Simulation summary

formula; system; functional; remark; E_seg vs. substitutional solute in bulk Ru (E_seg < 0: segregation favored) [eV]
Si at the (11-24)[1-100] symmetric tilt grain boundary in hcp Ru; substituting on the most open Ru site, one solute atom per 0.65 nm²; DFT-r2SCAN; this method missed its lab check; -0.15